First-principles data

## W (space group Im-3m, #229), freestanding [111]-oriented nanowire, 1.19 nm in diameter,, longitudinal transport at 300 K, 19 atoms per period
PBEsol on rescaled r2SCAN geometries results
remark: not checked against measurements
ballistic conductance: 17.2 G₀
ballistic conductance per unit area: 1.22 ×10¹⁵ S/m²
conductance per unit cross section relative to bulk in the ballistic limit: 1.28
conductivity ratio σ/σ_bulk assuming equal, constant relaxation times: 0.843

## Pd2Si (space group P-62m, #189), freestanding [2-1-10]-oriented nanowire, 0.47 nm in diameter,, 8-atom Pd5Si3 repeat unit, axial transport at 300 K
r²SCAN results
remark: not checked against measurements; partly reconstructed from the ideal cut; magnetic here, unlike the bulk, perhaps spuriously; functionals differ widely on its moments; very sensitive to the Fermi level
Sharvin conductance at a Fermi-level offset of -0.2 eV: 2.75 G₀
Sharvin conductance at a Fermi-level offset of -0.1 eV: 1.69 G₀
Sharvin conductance at a Fermi-level offset of +0.1 eV: 1.83 G₀
Sharvin conductance at a Fermi-level offset of +0.2 eV: 1.72 G₀